formula; symmetry; case; method; remark; result
TiIrRhGa; I-4m2; -; HSE; -; "density of states within about 0.2 eV of the Fermi level 0.206 states/eV per atom; mean Fermi velocity 8.362 10⁵ m/s"
Os2B3; P6_3/mmc; -; r2SCAN+rVV10; -; density of states within about 0.2 eV of the Fermi level 0.165 states/eV per atom
ZrSi2; Cmcm; +2.25% uniaxial strain along [100]; r²SCAN; doubtful: the k-mesh, or the interpolation on it, may be too coarse; density of states within about 0.2 eV of the Fermi level 0.252 states/eV per atom
ZrIrZn5; P4/mmm; -; r²SCAN; -; density of states within about 0.2 eV of the Fermi level 0.316 states/eV per atom
EuZnSbF; P4/nmm; +2.25% shear deformation between [001] and [100]; r²SCAN; -; "density of states within about 0.2 eV of the Fermi level 2.030 states/eV per atom; spin polarisation near the Fermi level 98.95 %; largest spin moment on one atom 6.551 μB"
D1a MoNi4; -; +2% biaxial strain parallel to (110), zero out-of-plane strain; r²SCAN; -; "density of states within about 0.2 eV of the Fermi level 1.039 states/eV per atom; energy relative to the unstrained cell 14.34 meV/atom; mean in-plane stress, positive in tension 10.01 GPa"
Y2WMoSi2C; Cm; -; HSE; -; density of states within about 0.2 eV of the Fermi level 0.147 states/eV per atom
TiAl2; Pmmn; +1.5% biaxial strain parallel to (001), zero out-of-plane strain; r²SCAN; -; "density of states within about 0.2 eV of the Fermi level 0.620 states/eV per atom; energy relative to the unstrained cell 4.805 meV/atom; mean in-plane stress, positive in tension 3.319 GPa"
HfMnC; P-62m; -2.4% biaxial strain parallel to (0001), zero out-of-plane strain; GGA-PBEsol; -; "density of states within about 0.2 eV of the Fermi level 0.582 states/eV per atom; energy relative to the unstrained cell 28.72 meV/atom; mean in-plane stress, positive in tension -18.29 GPa"
Ba3As2Si2; Immm; -; r²SCAN; -; density of states within about 0.2 eV of the Fermi level 0.507 states/eV per atom
FeCo2Ga; Fm-3m; 1.5 GPa; DFT-LDA; -; "density of states within about 0.2 eV of the Fermi level 0.494 states/eV per atom; mean Fermi velocity 3.866 10⁵ m/s; spin polarisation near the Fermi level -9.88 %; largest spin moment on one atom 2.586 μB"
TaPd5Zn4; P4/mmm; -; HSE; -; density of states within about 0.2 eV of the Fermi level 0.279 states/eV per atom
Ca3Hg2AsP3; Cm; -; LAK; -; density of states within about 0.2 eV of the Fermi level 0.032 states/eV per atom
Cu2HgSnSTe3; Cm; +3% strain along [010], no Poisson relaxation; r²SCAN; -; "density of states within about 0.2 eV of the Fermi level 0.044 states/eV per atom; energy relative to the unstrained cell 6.128 meV/atom; uniaxial stress, positive in tension 2.411 GPa"
Pb5Si4C; Imm2; at the lattice parameters of Sn5Si4C; OFR2; -; density of states within about 0.2 eV of the Fermi level 0.367 states/eV per atom
Zr2Co2Ni; Immm; +1.6% biaxial strain parallel to (001), zero out-of-plane strain; GGA-PBEsol; -; "density of states within about 0.2 eV of the Fermi level 1.186 states/eV per atom; energy relative to the unstrained cell 8.364 meV/atom; mean in-plane stress, positive in tension 5.581 GPa"
Au2Ag3NiIn2; Amm2; on the lattice of Au2Cu3NiIn2; GGA-PBEsol; -; density of states within about 0.2 eV of the Fermi level 0.324 states/eV per atom
ScPt5In2; I4/mmm; +1.5% biaxial strain parallel to (001); r2SCAN-L; -; density of states within about 0.2 eV of the Fermi level 0.271 states/eV per atom
UPd4Sn; F-43m; -; r²SCAN; -; "density of states within about 0.2 eV of the Fermi level 1.317 states/eV per atom; spin polarisation near the Fermi level 42.00 %; largest spin moment on one atom 2.293 μB"
Ag2CuAu2; I4mm; -; vdW-DF-C09; doubtful; density of states within about 0.2 eV of the Fermi level 0.255 states/eV per atom
V6CrGe; Pm-3; -2.4% [001] uniaxial strain; MS1; -; density of states within about 0.2 eV of the Fermi level 0.807 states/eV per atom
Zr3Pd2NiAl3; P-62m; -; TASK; -; density of states within about 0.2 eV of the Fermi level 0.320 states/eV per atom
PbMoF6; Fm-3m; -; DFT-LDA; -; "density of states within about 0.2 eV of the Fermi level 0.997 states/eV per atom; spin polarisation near the Fermi level 100 %; largest spin moment on one atom 1.572 μB; energy relative to the R-3m structure 114.2 meV/atom"
VCo; P4/nmm; -; DFT-LDA; -; "density of states within about 0.2 eV of the Fermi level 1.263 states/eV per atom; mean Fermi velocity 1.655 10⁵ m/s; spin polarisation near the Fermi level -49.99 %; largest spin moment on one atom 0.840 μB"